HSE06 hybrid DFT gives HfNbCuSi2 [C2/m, No. 12] a density of electronic states g(E) within roughly 0.4 eV on either side of the Fermi level of 0.196 states/eV per atom.

HISS predicts that the (110) surface of SrY4In5 [P4/mmm, No. 123] (film thickness 8.0 Å) has a density of electronic states g(E) within roughly 0.2 eV on either side of the Fermi level of 0.630 states/eV per atom.

BEEF-vdW predicts that manganese at the platinum position (Mn_Pt) in B20 PtAl (1 in every 16 substituted) (remark: doubtful: it includes the strain energy of another functional's geometry) has a substitution energy E_sub of 1.8 eV.

DFT (PBEsol) gives VWMoPd [I4mm, No. 107] (remark: doubtful: the average over energy may be far from the value at the Fermi level itself, and can even change the other way) a density of electronic states g(E) within roughly 0.4 eV on either side of the Fermi level of 0.704 states/eV per atom.

r2SCAN+D3(BJ) gives a sheet of Ta2W3S10 [Cm] (1 layer) a cleavage energy of 0.5 J/m2.

r2SCAN meta-GGA predicts that the (100) surface of YAuCuSi2 [I-4m2] (8.1 Å film) has a γ_surf of 1.5 J/m2.

vdW-DF3-opt1 gives the (100) surface of Au2SnBi [Pmmn] (6.6 Å film) a work function Φ of 4.6 eV.

HSE06 hybrid DFT predicts that Hf substituting for Ta in AlB2-type TaB2 [P6/mmm] (1 in 8) (remark: doubtful: it includes the strain energy of another functional's geometry) has a substitution energy E_sub of -1.1 eV.